Simulation summary

hydroxylated monoclinic HfO₂(001) surface (7.6 bridging OH/nm²), F atom (bonded to Mo, and to Hf of the surface) of intact adsorbed MoF6, coverage = 0.95/nm2 by r²SCAN on r²SCAN+rVV10 geometries (remark: at best metastable, as a reacted form is lower) → Bader charge on F in the ground state -0.69 e, F Bader charge (core-hole state, incl. hole charge) -0.01 e, adsorbate Bader electron gain in the core-hole state (overstates charge transfer) 0.19